{"compound": "Sc5Sb4Te", "space_group": "I4/m", "method": "r2SCAN", "total e–ph coupling constant": 0.14, "Σλ_ν/λ for the three lowest phonon branches (ν = 1–3) [%]": 7, "SC transition temperature (Tc) [K]": 0.00, "anisotropic Tc [K]": 0.00, "Sommerfeld constant γ including the electron-phonon factor (1 + λ) [mJ/(K² mol of formula units)]": 7.0, "total DOS at the Fermi level (both spins) [per eV per atom]": 0.26}
{"compound": "Zr3GaN", "space_group": "Cmcm", "method": "r2SCAN", "total e–ph coupling constant": 0.40, "Σλ_ν/λ for the three lowest phonon branches (ν = 1–3) [%]": 18, "SC transition temperature (Tc) [K]": 0.39, "anisotropic Tc [K]": 0.41, "McMillan Tc [K]": 0.44, "Allen-Dynes superconducting critical temperature [K]": 0.45}
{"compound": "GeP3", "space_group": "R-3m", "method": "r2SCAN", "total e–ph coupling constant": 0.39, "Σλ_ν/λ for the three lowest phonon branches (ν = 1–3) [%]": 31, "SC transition temperature (Tc) [K]": 0.23, "anisotropic Tc [K]": 0.30, "McMillan Tc [K]": 0.28, "Allen-Dynes superconducting critical temperature [K]": 0.29}
{"compound": "TiTaC2", "space_group": "P4/mmm", "method": "PBEsol + SOC", "total e–ph coupling constant": 0.48, "Σλ_ν/λ for the three lowest phonon branches (ν = 1–3) [%]": 36, "SC transition temperature (Tc) [K]": 2.0, "anisotropic Tc [K]": 2.3, "McMillan Tc [K]": 2.4, "Allen-Dynes superconducting critical temperature [K]": 2.5}
{"compound": "antifluorite Ir2P", "method": "r2SCAN", "total e–ph coupling constant": 0.25, "Σλ_ν/λ for the three lowest phonon branches (ν = 1–3) [%]": 60, "SC transition temperature (Tc) [K]": 0.00, "anisotropic Tc [K]": 0.00, "Sommerfeld constant γ including the electron-phonon factor (1 + λ) [mJ/(K² mol of formula units)]": 2.2, "total DOS at the Fermi level (both spins) [per eV per atom]": 0.25}
{"compound": "Zr2Ag", "space_group": "I4/mmm", "method": "r2SCAN", "total e–ph coupling constant": 0.35, "Σλ_ν/λ for the three lowest phonon branches (ν = 1–3) [%]": 53, "SC transition temperature (Tc) [K]": 0.00, "anisotropic Tc [K]": 0.00, "Sommerfeld constant γ including the electron-phonon factor (1 + λ) [mJ/(K² mol of formula units)]": 5.0, "total DOS at the Fermi level (both spins) [per eV per atom]": 0.52}
{"compound": "YB", "space_group": "R-3m", "method": "r2SCAN", "total e–ph coupling constant": 0.65, "Σλ_ν/λ for the three lowest phonon branches (ν = 1–3) [%]": 52, "SC transition temperature (Tc) [K]": 4.2, "anisotropic Tc [K]": 6.6, "McMillan Tc [K]": 4.8, "Allen-Dynes superconducting critical temperature [K]": 4.9}
{"compound": "B2 WMo", "method": "r2SCAN", "total e–ph coupling constant": 0.34, "Σλ_ν/λ for the three lowest phonon branches (ν = 1–3) [%]": 41, "SC transition temperature (Tc) [K]": 0.00, "anisotropic Tc [K]": 0.17, "Sommerfeld constant γ including the electron-phonon factor (1 + λ) [mJ/(K² mol of formula units)]": 3.2, "total DOS at the Fermi level (both spins) [per eV per atom]": 0.51}